DFT results

1. Cd2SiS4 (I-4): hybrid DFT (HSE06) formation energy from the elements -0.7 eV atom⁻¹
2. EuAuIn2 (Cmcm): DFT (r2SCAN) mass per unit volume 9.81 g cm⁻³, energy relative to the most stable decomposition products 0 meV per atom, E_coh per atom 3.25 eV atom⁻¹, electronic DOS g(E_F) 0.47 per eV per atom